Calculated properties

[r²SCAN+rVV10] C₄H₃Cl₄O₄Rb (P-1): hole mass (at 2° from [01−1]) = 7.3 m_e, hole mass (at 17° from [110]) = 14 m_e, hole mass (at 27° from [1−1−1]) = 25 m_e
[r2SCAN meta-GGA] AcTiO₃Cl (C2/m): hole mass (along b) = 2.6 m_e, hole mass (at 4° from a) = 7.7 m_e, hole mass (at 4° from the normal to the ab plane) = 25 m_e
[r²SCAN+rVV10] RbLaMgCl₆ (P-31c): hole mass (in the ab plane) = 16 m_e, hole mass (along c) = 9.6 m_e
[r2SCAN meta-GGA] CsYBe2F8 (R32): hole mass (in the ab plane) = 30 m_e, hole mass (along c) = 14 m_e